Task: estimate the GGA-PBEsol result for monoclinic Sc$_4$ZrO (space group C2/c, No. 15) (+4.5% uniaxial strain along [100], other dimensions held).
Answer: density of states within about 0.4 eV of the Fermi level 1.195 states/eV per atom, energy relative to the unstrained cell 16.57 meV/atom and uniaxial stress, positive in tension 6.040 GPa

Q: What does optPBE-vdW give for Zr3PO (space group R3) (R3 order with 62% unlike pairs)?
A: The density of states within about 0.4 eV of the Fermi level is 0.535 states/eV per atom.

Task: estimate the GGA-PBEsol result for cubic FeTi$_2$S$_4$ (space group Fd$\bar{3}$m, No. 227) (at 4 GPa).
Answer: density of states within about 0.4 eV of the Fermi level 0.827 states/eV per atom and largest spin moment on one atom 2.282 μB

Q: What does mBEEF give for monoclinic PdCrSe$_4$ (space group P2/m, No. 10) (spins alternating (001) planes)?
A: The density of states within about 0.4 eV of the Fermi level is 0.388 states/eV per atom and the largest spin moment on one atom is 3.015 μB.

Task: estimate the GGA-PBEsol result for orthorhombic TiCo$_6$Si$_5$ (space group Cmmm, No. 65).
Answer: density of states within about 0.4 eV of the Fermi level 0.763 states/eV per atom, spin polarisation near the Fermi level -4.45 % and largest spin moment on one atom 0.236 μB

Q: What does rVV10 give for trigonal ordered Zr$_{0.2}$Ti$_{0.8}$Se$_2$ (space group P$\bar{3}$m1, No. 164) (at 1 GPa)?
A: The density of states within about 0.4 eV of the Fermi level is 0.396 states/eV per atom.

Task: estimate the r²SCAN+SOC result for Mo16AgAu (space group C2/m) (+1.6% uniaxial strain along [100]).
Answer: density of states within about 0.4 eV of the Fermi level 0.813 states/eV per atom

Task: estimate the HSE06 result for orthorhombic Bi$_2$SbSe$_4$ (space group Imma, No. 74) (on the lattice of Bi2SbTe4).
Answer: density of states within about 0.4 eV of the Fermi level 0.381 states/eV per atom

Q: What does r²SCAN give for NbWC2 (space group Pmm2) (+3% uniaxial strain along [100])?
A: The density of states within about 0.4 eV of the Fermi level is 0.513 states/eV per atom, the energy relative to the unstrained cell is 22.30 meV/atom and the uniaxial stress, positive in tension is 21.55 GPa.

Task: estimate the LDA result for trigonal WMo$_2$TiSe$_8$ (space group P3m1, No. 156) (+3.6% uniaxial strain along [11-20]).
Answer: density of states within about 0.4 eV of the Fermi level 0.169 states/eV per atom

Q: What does r²SCAN+D3(BJ)-ATM give for orthorhombic Nb$_2$SnVS$_8$ (space group Pmm2, No. 25)?
A: The density of states within about 0.4 eV of the Fermi level is 0.313 states/eV per atom and the largest spin moment on one atom is 1.364 μB.

Q: What does r²SCAN+D3(BJ)-ATM+SOC give for La5Cd2Sn (space group I4/mcm) (-3.6% biaxial strain in the (001) plane)?
A: The density of states within about 0.4 eV of the Fermi level is 1.308 states/eV per atom.

Task: estimate the MVS result for orthorhombic PdAu$_2$ (space group Fmmm, No. 69).
Answer: density of states within about 0.4 eV of the Fermi level 0.359 states/eV per atom

Task: estimate the v2-sregTM result for cubic CmPd$_3$ (space group Pm$\bar{3}$m, No. 221).
Answer: density of states within about 0.4 eV of the Fermi level 0.528 states/eV per atom and largest spin moment on one atom 6.684 μB

Q: What does GGA-PBEsol give for tetragonal Sr$_3$Ru$_2$O$_7$?
A: The density of states within about 0.4 eV of the Fermi level is 0.473 states/eV per atom, the spin polarisation near the Fermi level is -14.21 % and the largest spin moment on one atom is 1.166 μB.

Task: estimate the HSE06 result for Ta2MnAu9 (space group P4/mmm).
Answer: density of states within about 0.4 eV of the Fermi level 0.468 states/eV per atom, spin polarisation near the Fermi level -5.43 % and largest spin moment on one atom 4.710 μB